Computed values

crystal  symmetry  case  functional  remark  result
tetragonal Rb2TeAt6(101) surface  I4/m  20.2 Å film  PBEsol  -  electron affinity χ 4.2 eV
monoclinic MgTl2Cl4  C2/m  O substituting for Cl (2-fold site), 8.33% O  HSE06  -  theoretical maximum gap around the Fermi energy 2.356 eV; theoretical HOMO-LUMO energy gap ΔEHL 1.347 eV; net μ_spin per cell 1 μB; maximum atom-resolved spin moment 0.273 μB
tetragonal Mg4NiCu(101) surface  P4/mcc  6.0 Å film  TM  -  electronic density of states near the Fermi level (within about 0.2 eV) 0.565 states/eV per atom
WPt3  Pmmn  -  HSEsol+SOC  -  electronic density of states near the Fermi level (within about 0.2 eV) 0.502 states/eV per atom
tetragonal MgVRu2(110) surface  P4/mmm  6.3 Å film  r2SCAN+rVV10  -  workfunction 4.6 eV
LaYInGa  -  (110)-cut slab, about 8 Å thick, with Pb for the outermost In  r²SCAN  -  electronic density of states near the Fermi level (within about 0.2 eV) 0.800 states/eV per atom
Cd2HgTe3  Cmc21  (010) surface, 11.9 Å film  SevenNet-0+D3(BJ) (machine-learned potential)  -  surface energy γ 0.3 J/m^2
delafossite silver aluminum oxide(10-10) surface  R-3m  5.8 Å film  PBEsol  -  workfunction 5.7 eV
orthorhombic Ga3NAsSb(100) surface  Imm2  7.5 Å film  LDA  -  workfunction 4.7 eV
SrCa4O5  C2/m  S substituting for O (next to 4 Ca and 2 Sr), 1 in 15  HSE06  -  a-axis lattice constant 11.57 Å; lattice parameter b 3.496 Å; c-axis lattice parameter 8.586 Å; average distance from the impurity site to the 6 nearest atoms 2.655 Å; lattice volume change on a per-atom basis 4.383 %
Ba2Sr2Ca3  R-3m  neutral Sr-on-Ca antisite (next to 2 Ba and 6 Sr), 28-atom cell  r2SCAN+SOC  -  electronic density of states near the Fermi level (within about 0.4 eV) 1.384 states/eV per atom
trigonal ordered TaW0.5Mo0.5C2  P3m1  Hf substituting for Ta (site 1 of 2), 1 in 8  vdW-DF3-opt2  -  electronic density of states near the Fermi level (within about 0.4 eV) 0.508 states/eV per atom
HfCuZn  P-6m2  (11-20) surface, 8.6 Å film  r²SCAN  -  surface energy γ 2.0 J/m^2
orthorhombic RhPdAu7  Imm2  -  PBEsol  -  ΔEf 0.0 eV per atom
orthorhombic CaCoGa4  Pmma  neutral vacant Ca site, 24-atom cell, from the pure elements  PBEsol  -  energy of formation 2.8 eV
tetragonal ordered YCu2Ga0.5Al1.5  P-4m2  -  optPBE-vdW  -  electronic density of states near the Fermi level (within about 0.4 eV) 0.486 states/eV per atom
sodalite-type Sr4Al6O12S  -  Sn substituting for Al, 1 in 12  GW (G0W0 from r2SCAN)  -  theoretical maximum gap around the Fermi energy 3.073 eV; theoretical HOMO-LUMO energy gap ΔEHL 1.731 eV
tetragonal BeCdGe2As4  I-4  neutral As-on-Cd antisite, 32-atom cell, from the pure elements  SG4  doubtful: it includes the strain energy of another functional's geometry  energy of formation 1.7 eV
hexagonal Hf6GaSb2  P-62m  -  HSE06  -  theoretical band gap Eg 0.0 eV
K2PdS2  -  (100) film, about 9 Å thick, with Rb for the outermost K  PBEsol  -  workfunction 2.5 eV
rhombohedral ordered Cd0.8Zn0.2Se0.4Te0.6(11-20) surface  R3m  4.4 Å film  optPBE-vdW  doubtful: it includes the strain energy of another functional's geometry  surface energy γ 0.3 J/m^2
trigonal ZrPt3S2Se6  P3m1  neutral S-on-Se antisite (site 1 of 6), 36-atom cell  GFN1-xTB (tight binding)  -  electronic density of states near the Fermi level (within about 0.4 eV) 0.468 states/eV per atom
Rh2AsSb  P21/c  (001) surface, 14.4 Å film  EV93  -  electronic density of states near the Fermi level (within about 0.2 eV) 0.647 states/eV per atom
monoclinic Au7Al5  C2/m  Tl substituting for Al (12-fold site), 1 in 15  PBEsol  -  electronic density of states near the Fermi level (within about 0.4 eV) 0.278 states/eV per atom
tetragonal Cs2SnCl3Br(100) surface  I4mm  5.5 Å film  PBEsol+D3  -  ionization energy 4.7 eV
MnRh2Sb  I4/mmm  (100) surface, 8.2 Å film  r2SCAN+rVV10  doubtful: it includes the strain energy of another functional's geometry  surface energy γ 1.7 J/m^2
Hf2AgPdCu2  I4/mmm  -  r²SCAN  -  ΔEf -0.3 eV per atom
NiAs-type SnCu  P63/mmc  -  HISS  -  electronic density of states near the Fermi level (within about 0.4 eV) 0.270 states/eV per atom
monoclinic Ba5TaN4F2  Cm  P substituting for N (4-fold site), 1 in 12  r²SCAN  -  electronic density of states near the Fermi level (within about 0.4 eV) 0.237 states/eV per atom
rhombohedral Cd2AlBiO6  R3  In substituting for Cd (site 2 of 2), 1 in 8  optB88-vdW  -  theoretical maximum gap around the Fermi energy 1.714 eV; theoretical HOMO-LUMO energy gap ΔEHL 0.000 eV
monoclinic Y2Pt6Al(001) surface  C2/m  18.0 Å film  optB88-vdW  -  electronic density of states near the Fermi level (within about 0.2 eV) 0.459 states/eV per atom
tetragonal ZrGa2Al  I-4m2  -  r2SCAN+SOC  -  theoretical band gap Eg 0.0 eV